r2SCAN meta-GGA run on tetragonal K3BaSe2Cl (No. 123), I_Cl, 1 out of 4 finished: lattice constant a = 6.582 Å, length of lattice vector c = 6.490 Å, ⟨dNN⟩ (dopant site, 6-fold coordination) = 3.427 Å, volume change per atom = 2.265 %